DFT results

When MoW₆Ta [Cmmm] is calculated with r²SCAN, the a-axis lattice constant is 6.360 Å, the b-axis length is 8.999 Å and the c is 4.496 Å.
We ran r²SCAN on Ta(Ga) in chalcopyrite GaCuS₂ (1 in 8) and found that its a-axis lattice constant is 5.328 Å, its c is 10.59 Å and its relative change in mean atomic volume is 1.128 %.
We ran r²SCAN on P(O) in orthorhombic antiperovskite Sr₃SiO (1 in 8) and found that its a-axis lattice constant is 7.265 Å, its b-axis length is 10.24 Å, its c is 7.217 Å, its average distance from the dopant site to its 6 nearest neighbors is 2.804 Å and its relative change in mean atomic volume is 4.573 %.
We ran r²SCAN on I(Te) (site 1 of 2) in Ge₄SSeTe₂ [R3m] (1 in 8) and found that its a-axis lattice constant is 4.032 Å, its c is 43.09 Å, its average distance from the dopant site to its 6 nearest neighbors is 3.163 Å and its relative change in mean atomic volume is 0.680 %.
We ran r²SCAN on PdScY [Pnma] and found that its a-axis lattice constant is 6.952 Å, its b-axis length is 4.704 Å and its c is 8.400 Å.
When rock-salt InN [Fm3̄m] is calculated with HSE, the a-axis lattice constant is 4.642 Å, the density is 8.555 g/cm3, the mean NN distance is 2.321 Å and the average distance between In and its 6 nearest neighbours is 2.321 Å. Experimentally, InN (P63mc) has a density of 6.81 g/cm³ (298 K).
When Cr(Cu) in chalcopyrite GaCuSe₂ (1 in 8) is calculated with r²SCAN, the a-axis lattice constant is 5.641 Å, the c is 11.13 Å, the average distance from the dopant site to its 4 nearest neighbors is 2.528 Å and the relative change in mean atomic volume is 1.492 %.
When Hf₄CN [I4₁md] is calculated with r²SCAN, the a-axis lattice constant is 7.586 Å and the c is 6.597 Å.
We ran r²SCAN on Bi(Ge) in Ru₇Sc₄Ge₆ [Im3̄m] (1 in 12) and found that its a-axis lattice constant is 8.162 Å, its average distance from the dopant site to its 5 nearest neighbors is 2.704 Å and its relative change in mean atomic volume is 1.929 %.
We ran r²SCAN on C(N) in SnSc₃N₂ [P6₃/mmc] (1 in 12) and found that its a-axis lattice constant is 3.267 Å, its c is 19.62 Å, its average distance from the dopant site to its 6 nearest neighbors is 2.265 Å and its relative change in mean atomic volume is 0.815 %.
We ran r²SCAN on Sr substituting for Mg in Ca2MgRuO6 [C2/m] (1 in 4) and found that its a-axis lattice constant is 9.473 Å, its b-axis length is 5.519 Å, its c is 5.544 Å, its average distance from the dopant site to its 6 nearest neighbors is 2.328 Å and its relative change in mean atomic volume is 5.365 %.
When Hg(In) in In₂Ba₂O₅ [P4/mmm] (1 in 8) is calculated with r²SCAN, the a-axis lattice constant is 4.214 Å, the c is 8.382 Å, the average distance from the dopant site to its 5 nearest neighbors is 2.177 Å and the relative change in mean atomic volume is 0.488 %.